First-principles data

We ran HSE06 ΔSCF on r2SCAN+rVV10 geometries on a C atom (bonded to 2 H, C and S) of intact adsorbed EtSH on surface-hydroxylated m-HfO2(001) (7.6 OH_br/nm²) (adsorption density 0.95 nm⁻²) (remark: its lab check passed, but had no case like this) and found that its core-level C 1s binding energy (from the vacuum level of the adsorbate-free surface, calibrated to one measured line) is 290.96 eV.